compound; space group; system; functional; remark; result
reaction Ir(acac)* → Ir(CH3C(O)CHC(CH2)O)* + H* on Ir(100); -; acac: acetylacetonate; RPBE//rev-vdW-DF2; -; ETS − EIS, with the adsorbed reactant as initial state 0.70 eV
aqueous Si-Si bond oxidation by H2O2 with added HCl in the Si(SiH3)2F-SiH3 cluster used to model silicon; -; 3 extra explicit H2O, preassociated etchant at 1 mol/L, concerted oxidation; B3LYP-D4/C-PCM; this method missed its lab check; increase in Gibbs energy at 25 °C across the pair of points setting the barrier in ωB97M-V 90.8 kJ mol⁻¹
Mo; Im-3m; Si_Mo–F_Mo pair (with F off-center), separated by 3.28 Å, their lattice sites by 3.15 Å, 2 host atoms adjacent to both, 5 Mo around F, 108-site supercell; RPBE on rescaled r2SCAN geometries; "the same calculation in r2SCAN missed its lab check on indium's pairs in Cu and Ag; may include binding to the vacancy beside F"; binding energy of the complex (positive if association is favoured) 0.135 eV
tetragonal BaTiO3; P4mm; interstitial Pt; HSE; "the perfect host is probably unstable at 0 K; a lower state may be missing; a further charge may be stable; a charge may not be stable; this method missed its lab check"; most positive stable charge state 4 e
decomposition of Si3H8* to SiH3SiHSiH3* + H* over Ni/Si-terminated NiSi(111) in the presence of coadsorbed CH2CHCH2 (1.7 nm⁻²); -; surface cell area 1.16 nm²; optB88-vdW//rev-vdW-DF2; "the same calculation in rev-vdW-DF2 missed its lab check on clean surfaces' barriers; getting through the layer probably has a higher barrier"; "ETS − EIS, with the adsorbed reactant as initial state 0.28 eV; transition-state energy relative to the separately adsorbed products 1.56 eV; ETS relative to the gas-phase reactant -0.47 eV"
ordered Hf0.5Zr0.5O2; P2_1; Rh_{Hf} center, chemically ordered alloy; HSE; -; emission FWHM at 300 K for hole capture in charge state -2 0.73 eV
bare WO3(001) slab of the monoclinic polymorph; -; reaction HfCl4 → HfCl3* + Cl* (dissociative adsorption), 1.08 nm² surface cell; RPBE//r2SCAN+rVV10; "r2SCAN+rVV10 missed its lab check on barriers; the saddle may be that of another motion"; "reaction barrier, largest energy increase from a minimum to a saddle 1.00 eV; transition-state energy relative to the separated reactants 1.23 eV; ΔE‡_rev, largest rise from a minimum to a saddle 0.03 eV; Ea,overall (largest energy increase from any state to a later one) 1.23 eV"
dissociation of surface-bound SiIOC(CH3)(CHC(CH3)(O)) into surface-bound acetylacetonate (acac) and SiI on Sc/Si-terminated ScSi(010) (axes c < a < b); -; acac: acetylacetonate; rev-vdW-DF2; "this method missed its lab check; close to its periodic image, so may depend on the cell's size; the path may rise further; the barrier may be far too high, as the path may not begin at the reactant's lowest pose; only an estimate, as no saddle converged; further bonds break past the saddle"; ETS − EIS, with the adsorbed reactant as initial state 0.89 eV
hydrolytic cleavage of the silicon–oxygen bond of the SiO2 model compound Si(OSiH3)(OH)2-OSiH3 by H3O⁺ in aqueous acid; -; 6 additional explicit water molecules, 1 M etchant, associative mechanism; ωB97M-V/C-PCM//B3LYP-D4; "this method missed its lab check; the change with temperature is unreliable; probably too high, as the hydronium must stay beside the bond"; "log₁₀(k_TST/s⁻¹) per bond (80 °C, [etchant] = 1 M) -2.1; log₁₀(k_TST/s⁻¹) per bond (160 °C, [etchant] = 1 M) -1.4"
amorphous phase of In-Ga-Zn-O with 3:1:2 cation stoichiometry; -; "O atom (neighbours Ga at 1.84 Å (which has 4 O), Zn at 1.95 Å (4 O), Ga at 1.96 Å (5 O); 2.96 Å from the defect) at an O vacancy (charge 0; the missing O was bonded to 1 In, 1 Ga and 2 Zn; nearest metals In at 1.4 Å, Zn at 1.8 Å, Zn at 2.6 Å, Ga at 3.0 Å and Ga at 3.6 Å), broadened by 1 eV, energy scale aligned to the experimental peak of ZnO"; r2SCAN with half a core hole; "such values missed their lab check; a learned potential made the glass"; "leading-edge position of the O K-edge XAS at σ_abs = 0.25 Mb 532.37 eV; center of gravity of the O K-edge absorption from 528 to 548 eV 538.89 eV; O K-edge absorption peak energy (single peak) 534.9 eV"
α-cristobalite SiO2(101) surface with 4.9 single silanol groups per nm²; -; band of the O-H stretch of weakly hydrogen-bonded OH bonded to Si and Zr (one mode per cell) at the reacting site after the step Zr-O-H* + HfCl4 → Zr-O-HfCl3* + HCl (earlier: ZrCl4 binds at O-H and loses Cl as HCl, then H2O replaces the grafted group's Cl with OH, releasing HCl (three times)), cell area 1.6 nm²; GGA-PBEsol; "not checked against measurements; the product may have lower forms; rough, from few k-points"; infrared intensity per cell, sum of the two in-plane polarizations 370 km/mol
hydroxylated α-Al2O3(0001) surface with 15.3 bridging OH groups per nm²; -; "C atom (in C2H5Al; bonded to 3 H and C) of the adsorbed product of the step O-H* + O-AlEt2* → (O)2AlEt* + C2H6 (earlier: AlEt3 monomer binds at O-H and loses Et as C2H6), surface coverage 0.73 nm⁻²"; r2SCAN+rVV10; the product may have lower forms; "minimum C–H bond length 1.09 Å; length of the longest carbon–hydrogen bond 1.10 Å; Δz above the uppermost heavy atom of the adsorbate-free surface 3.1 Å"
hydrogen interstitial near the interface between orthorhombic HfO2(100) and amorphous Al2O3; -; 1.5 Å into the orthorhombic HfO2 from interface 1, bonded to 1 Hf + 1 O at charge +1, bonded to 2 Hf at charge -1; HSE; one site in one model; "integrated spin density in charge state +1 0.00 Bohr magnetons; d(H–O), shortest bond of the H atom, q = +1 1.008 Å; IAO charge of the H atom, charge state +1 0.35 e"
monoclinic HfO2; P2_1/c; Al_{Hf}–Nb_{Hf}, spin-1/2 center with charge +1 and roughly C1 symmetry; HSE; a lower, rearranged state exists; "summed spin population Σρ(Al) -0.01 electrons; summed spin population Σρ(Hf) -0.02 electrons; summed spin population Σρ(Nb) 0.00 electrons; summed spin population Σρ(O) 1.03 electrons"
clean Cu(100) + 7.9 Cl/nm²; -; recoil ejection of CuCl from the surface, collective kick of the CuCl unit (shared ligands in) along the surface normal, outward, 8 Cu–Cu, 1 Cu–Cl and 3 Cl–Cu bonds to the surface, Cu at −1.66 Å relative to the highest atom, 1.01 nm² cell, 0 K; r²SCAN; -; "mean Cu-Cu anchoring bond length, pre-kick 2.53 Å; Cu–Cl bond length to the surface before the recoil 2.44 Å; mean chlorine-copper bond length to the surface before the kick 2.44 Å; intragroup Cu-Cl bond length before the kick 2.44 Å; net Bader (AIM) charge on the group in the pre-recoil state -0.28 e; pre-kick Bader charge of the kicked Cu 0.25 e"
β-ZrF4(100) with one added ZrF4 unit; -; reaction ZrH2* + 2 F* → ZrH2F2(g) at the added Zr atom (originally bonded to 6 F), 1.54 nm² cell; RPBE//r2SCAN+rVV10; not checked against measurements; etch product desorption energy 0.02 eV